Calculated properties

compound	case	method	remark	vertical 2D polarization (up is positive) [pC/m]	electrostatic potential step ΔV (upper minus lower vacuum) [V]
single quintuple layer of In2SeTe2 in the α-In2Se3 type with Se-In-Te-In-Te atomic sheets from the bottom	relaxed from a polar seed structure with metal-anion tetrahedra below and octahedra above	HSE06 on r2SCAN+rVV10 geometries	not checked against measurements; another form is lower than the polar one	-7.5	-0.847